At the DFT-PBEsol level, Ca2TeF2 (No. 164) (-1% equibiaxial strain in (11-20)) shows a computed smallest valence-to-conduction band gap at the same k-point of 1.478 eV.